DFT results

[DFT-r2SCAN] Cu(O₂)(SeO₃) (P2₁2₁2₁, #19): modulus of rigidity = 8.3 GPa, elastic modulus = 21.1 GPa, transverse contraction ratio = 0.28, ρ_calc = 3.63 g cm⁻³, bulk modulus −V(∂P/∂V) = 14.9 GPa, universal anisotropy index (5G_V/GR + KV/KR − 6) = 4.5